Computed values

At the PBE+D3+SOC level, TlGaSeTe in P63mc (remark: doubtful) shows a mean density of states in a window of roughly ±0.2 eV centred on EF of 0.123 states/eV per atom. At the DFT-PBE level, Na on the Zr site in ZrFePdSi₂ in I4̄m2, #119 (site fraction 1/5) shows a mean density of states in a window of roughly ±0.4 eV centred on EF of 0.604 states/eV per atom. According to DFT-PBEsol, a neutral Ti vacancy in HfTiN₂ in P4/mmm, #123 (biaxially strained by +2% in the (001) plane, supercell of 32 atoms, pure-element chemical potentials) has a formation enthalpy of 2.83 eV. At the DFT-PBEsol level, the (110) surface of zinc-blende MgSe in F-43m (8.4 Å film) shows an ionization potential of 6.33 eV. At the SevenNet-l3i5 (machine-learned potential) level, MnFeCo2P2 in Pmn21 shows a heat of formation of -0.61 eV per atom. According to DFT (r2SCAN), a (112̄0)-oriented surface of PdZnAl₄ in R3̄m, #166 (4.2 Å thick) has a mean density of states in a window of roughly ±0.2 eV centred on EF of 0.450 states/eV per atom. At the DFT-PBE level, S substituting for Se (site 1 of 2) in Na2Ga2Se3 in C2/m (1 in 12) shows a ΔE_sub of -0.14 eV. According to MACE-MPA-0 (machine-learned potential), SnCSi₂₂ in P1, #1 has a V/N of 20.1 A^3/atom.